TaTiHf2N (P4/mmm, No. 123), substitutional Zr on the Hf site (Zr_{Hf}), substituted fraction x = 1/12 by r2SCAN+SOC (remark: doubtful: it includes the strain energy of another functional's geometry) → substitution energy E_sub 0.04 eV
BaLaO (P4/nmm), S substituting for O, 1 in 8 by HSE06 hybrid DFT → substitution energy E_sub 3.56 eV
4Hb-TaS2, substitutional Rh on the Ta site (Rh_{Ta}) (site 1 of 2), substituted fraction x = 1/12 by rMS-RPBEl (remark: doubtful: it includes the strain energy of another functional's geometry) → substitution energy E_sub 1.64 eV
WMo3P6As2 (Cm), Ge substituting for P (site 2 of 6), 1 in 18 by DFT (PBEsol) → substitution energy E_sub 1.06 eV